DFT results

## Sr3Rh4Al12 in P63/mmc
r2SCAN results
absorptive part of the interband relative permittivity at 3 eV: 19
absorptive part of the interband relative permittivity at 5 eV: 8.7

## C₄H₆PtS₆ in P2₁/c, #14
r2SCAN+rVV10 results
formation energy relative to the convex hull: 102 meV atom⁻¹
energy of cohesion: 4.17 eV atom⁻¹
density: 2.98 g/cc
formation energy E_f calculated with spin–orbit coupling (SOC): -0.086 eV atom⁻¹

## VMn2Al3 in P4mm
r2SCAN results
remark: metallic, and in good metals electrons carry most of the heat
B/G: 1.37
v_l: 6.33 km s⁻¹
transverse wave speed c_T: 3.85 km s⁻¹
Debye-averaged speed of sound: 4.26 km s⁻¹
Debye temperature (Θ_D): 524 K
amorphous limit of the lattice thermal conductivity: 1.3 W/(m K)

## NaAtO2F2 in Cmcm
r2SCAN results
c-axis hole mass m_h,c: 0.80 m_e
hole effective mass along a: 23 m_e